Calculated properties

- tetragonal YAuRu2O6 (P4/nbm): DFT-r2SCAN density ρ 8.34 g/cc, decomposition energy ΔEd (compound minus competing phases) 344 meV per atom, cohesive energy per atom 5.11 eV/atom
- orthorhombic Mn2Pd2H (Cmce): DFT-r2SCAN magnetic moment per atom 0.00 μB/atom
- triclinic ErRuO4 (P-1): DFT-r2SCAN volume per atom 11.7 Å³/atom
- Sn2Ge (C2/m): DFT-r2SCAN density ρ 5.56 g/cc, decomposition energy ΔEd (compound minus competing phases) 27 meV per atom, cohesive energy per atom 3.44 eV/atom, D(EF) 0.01 per eV per atom